V₂MoSi₂ (space group P4/mbm, no. 127); rSCAN; density of states within about 0.2 eV of the Fermi level: 0.740 states/eV per atom